compound	space group	method	result
C$_{11}$H$_9$F$_2$NO$_2$	P$\bar{1}$, no. 2	r²SCAN+rVV10	elastic constant C$_{45}$ 2.2 GPa; elastic constant C$_{46}$ -1.8 GPa; elastic constant C$_{56}$ -0.1 GPa
Pd$_4$SrSbAs$_2$	P4/mmm, no. 123	DFT (r2SCAN)	EFG tensor eigenvalue V$_{zz}$ for Sr -1.66 ×10²¹ V/m²; EFG asymmetry (Sr) 0.00; magnitude of C$_Q$(Sr) 12.2 MHz; highest Sr NQR frequency 2.04 MHz; EFG tensor eigenvalue V$_{zz}$ for Sb 7.23 ×10²¹ V/m²; EFG asymmetry (Sb) 0.00
Al$_2$ZnCu$_5$	I4/mmm, no. 139	DFT (r2SCAN)	worst-axis resistivity scaling figure of merit ρ$_0$ × λ 9.19 ×10⁻¹⁶ Ω m²
CoZnCs$_6$O$_5$	Cm, no. 8	r²SCAN+U+rVV10 shifted to the HSE06 gap	long-wavelength refractive index 1.89; ion-clamped dielectric constant 3.57; refractive index at a wavelength of 589 nm 1.96; optical anisotropy Δn in the long-wavelength limit 0.052; double refraction for 589 nm light 0.072; Abbe value 16
NiZn$_2$TeO$_6$	C2/c, no. 15	r²SCAN+U	Ni spin moment magnitude (with SOC) 1.67 Bohr magnetons; total spin moment M$_{spin}$ with spin–orbit coupling (SOC) 2.00 μB per formula unit
SrRh2Sn2	I4/mmm	DFT (r2SCAN)	shear modulus G 38.7 GPa; Young's modulus (Y) 100 GPa; Poisson coefficient 0.30; calculated density 7.77 g/cm³; bulk modulus 82.1 GPa; Ranganathan–Ostoja-Starzewski anisotropy index 0.20
Y$_2$LaTl$_3$Se$_6$	C2/m, no. 12	r²SCAN+rVV10	ΔH$_f$ -1.61 eV per atom
Ca2Pd4GaSb3	P-4m2	DFT (r2SCAN)	magnitude of C$_Q$(Ga) 18.7 MHz; highest Ga NQR frequency 9.37 MHz